DFT results

HfGa2-type TiAl₂, Zn_{Al} defect (next to 6 Al and 6 Ti), 1 in 16; SevenNet-l3i5 (machine-learned potential); energy of substitution 0.18 eV
orthorhombic LaScO3 in Pnma, Bi substituting for La, 1 in 8; DFT (PBEsol); energy of substitution 5.97 eV
Al₂O₃ in R3̄, No. 148, P_{O} defect, 1 in 24; MACE-MPA-0 (machine-learned potential); energy of substitution 9.06 eV
wurtzite AlN in P6₃mc, No. 186, C_{N} defect, 1 in 24; MACE-MPA-0+D3(BJ) (machine-learned potential); energy of substitution 3.74 eV
Bi₂FeAlO₆ in R3, No. 146, Sn_{Bi} defect (site 1 of 2), 1 in 8; DFT (PBEsol) (remark: not the ground state); energy of substitution 0.01 eV
Au₂P₃ in C2/m, No. 12, C_{P} defect (3-fold site), 1 in 18; DFT (PBEsol); energy of substitution 1.69 eV
α-CaAlF₅, Pb_{Al} defect, 1 in 4; DFT (PBEsol) (remark: doubtful: it includes the strain energy of another functional's geometry); energy of substitution 7.20 eV
thenardite (Na₂SO₄), N_{O} defect, 1 in 16; r2SCAN+rVV10 (remark: doubtful: it includes the strain energy of another functional's geometry); energy of substitution 4.96 eV
SnSiTe in P4/nmm, No. 129, Br_{Te} defect, 1 in 8; optB86b-vdW (remark: doubtful: it includes the strain energy of another functional's geometry); energy of substitution -1.16 eV
Ti₂CN in P4/mmm, No. 123, Zr_{Ti} defect (next to 4 C and 2 N), 1 in 16; PET-MAD-S 1.6 (machine-learned potential); energy of substitution 0.61 eV
Ti₈C₅ in R3̄m, No. 166, B_{C} defect (site 2 of 3), 1 in 10; r2SCAN meta-GGA; energy of substitution 1.32 eV
Hf₂Zr₃S₁₀, Se_{S} defect (site 2 of 5) in a sheet, 1 in 20; revPBE (remark: doubtful: it includes the strain energy of another functional's geometry); energy of substitution 0.36 eV
cubic BaF2 in Fm-3m, Y substituting for Ba, 1 in 8; r2SCAN meta-GGA; energy of substitution 1.56 eV
LaRh3B in Pm-3m, N substituting for B, 1 in 8; r2SCAN meta-GGA; energy of substitution 1.70 eV
Pt2Si in I4/mmm, Bi substituting for Si, 1 in 8; revTPSS (remark: doubtful: it includes the strain energy of another functional's geometry); energy of substitution 3.57 eV
Cs₂TeI₆ in Fm3̄m, No. 225, Hf_{Te} defect, 1 in 4; DFT-LDA (remark: doubtful: it includes the strain energy of another functional's geometry); energy of substitution -3.86 eV
hexagonal PtSn, Ni_{Pt} defect, 1 in 16; DFT (PBEsol); energy of substitution 0.59 eV
TiHfCN in I4̄m2, No. 119, Bi_{Ti} defect, 1 in 8; r2SCAN+rVV10 (remark: doubtful: it includes the strain energy of another functional's geometry); energy of substitution 7.83 eV
Tl₂SbBi in P4/mmm, No. 123, S_{Bi} defect, 1 in 8; optB88-vdW (remark: doubtful: it includes the strain energy of another functional's geometry); energy of substitution -0.16 eV
FeNiB in Amm2, No. 38, Cu_{Ni} defect (site 2 of 3), 1 in 8; r2SCAN meta-GGA (remark: doubtful: it includes the strain energy of another functional's geometry); energy of substitution 0.79 eV
InScZnO₄ in R3m, No. 160, Sn_{In} defect, 1 in 4; PET-OMat-S (machine-learned potential); energy of substitution 0.57 eV
Ge₇Si₅ in P3m1, No. 156, Ga_{Si} defect (site 4 of 5), 1 in 15; DFT (PBEsol); energy of substitution 0.27 eV
ZrSiC₂ in P3m1, No. 156, Bi_{Si} defect (site 3 of 3), 1 in 9; DFT (PBE); energy of substitution 3.02 eV
skutterudite FeSb₃, Ni_{Fe} defect, 1 in 8; SevenNet-0 (machine-learned potential); energy of substitution -0.38 eV
Zr2Ti2CN3 in R-3m, F substituting for N (next to 3 Ti and 3 Zr), 1 in 12; r2SCAN meta-GGA; energy of substitution -0.35 eV
tetragonal ZrO₂, Hf_{Zr} defect, 1 in 8; PET-OMat-S+D3(BJ) (machine-learned potential); energy of substitution -0.28 eV
TaWS2Se2 in P3m1, Br substituting for Se (next to 3 W), 1 in 8; r2SCAN meta-GGA (remark: doubtful: it includes the strain energy of another functional's geometry); energy of substitution 1.04 eV
Sn₃GeSi₂N₈ in Pm, No. 6, Nb_{Sn} defect (site 1 of 3), 1 in 6; MACE-MPA-0 (machine-learned potential); energy of substitution -1.81 eV
CdHg₂Te₃ in P3m1, No. 156, Br_{Te} defect (next to 4 Hg), 1 in 12; r2SCAN meta-GGA (remark: doubtful); energy of substitution -0.01 eV
rock-salt NaBr in Fm-3m, Li substituting for Na, 1 in 16; DFT (PBEsol); energy of substitution 0.13 eV
rock-salt LaTe in Fm3̄m, No. 225, Sc_{La} defect, 1 in 16; DFT (PBEsol) (remark: doubtful: it includes the strain energy of another functional's geometry); energy of substitution 1.28 eV
Bi₃SbTe₆ in R3m, No. 160, Ge_{Bi} defect (site 2 of 3), 1 in 12; DFT-LDA (remark: doubtful: it includes the strain energy of another functional's geometry); energy of substitution 0.52 eV